Computed values

Crystal; Space group; Theory; Remark; Result
Ni3Ir; C2/m; DFT (r2SCAN); -; width of hyperbolic range 0.00 eV
CuInZrSe2S; Cmcm; r2SCAN + SOC; The undoped crystal's own electrons and holes change the coefficient by 10 μV/K or more up to 10¹⁸ per cm³ at 600 K and up to 10¹⁹ at 900 K, and the second set's often at heavier doping and lower temperature too. Those values hang on the gap, and on giving electrons and holes the same relaxation time. r2SCAN usually makes a gap too narrow. HSE06 gives these bands a gap of 0.79 eV; undoped Seebeck coefficient (900 K) 7 μV/K